Formula  System  Theory  Remark  Centroid energy Ec of the O K-edge X-ray absorption spectrum (integration window 528–548 eV, 1 eV broadening, measured ZnO peak as energy calibrant, smallest value for 64 sites) [eV]  Highest of 64 site-resolved oxygen K-edge absorption centroids (taken from 528 to 548 eV, spectra broadened by 1 eV and calibrated to the experimental ZnO peak) [eV]  1σ(E_centroid) for O K-edge XAS over 64 sites [eV]  Center of gravity of the O K-edge absorption between 528 and 548 eV, averaged over the 15 sites with 2 In and 1 Ga nearest neighbors (1 eV broadening, calibrated against the experimental ZnO peak) [eV]  Spectral center of mass of the oxygen K-edge XAS within 528–548 eV, after 1 eV broadening and alignment to the measured ZnO peak, mean over the 7 oxygen sites whose bonded neighbors are 2 indium, 1 gallium and 1 zinc [eV]  Center of gravity of the O K-edge absorption between 528 and 548 eV, averaged over the 5 sites with 2 In and 2 Zn nearest neighbors (1 eV broadening, calibrated against the experimental ZnO peak) [eV]
In-Ga-Zn oxide (amorphous, 3:1:1 metal atomic ratio)  random O atom, no defects  LAK with a full core hole on r²SCAN geometries  such values missed their lab check; a learned potential made the glass  537.88  538.99  0.23  538.37  538.55  538.39